- hexagonal Ba1 Cu2 Pt3 [P6/mmm]: DFT-r2SCAN bulk modulus 140 GPa
- tetragonal Co4 Rh1 [I4/m]: DFT-r2SCAN bulk modulus 213 GPa